Benchmark for NaLaO2 (I41/amd)

Lattice constant c. Calculations give 11.36 Å with PBEsol and 11.53 Å with PBE. Measurements give 11.29 Å (α-LiFeO2 type).

Lattice constant a. Calculations give 4.817 Å with PBE and 4.768 Å with PBEsol. Experiment gives 4.8 Å (α-LiFeO2 type).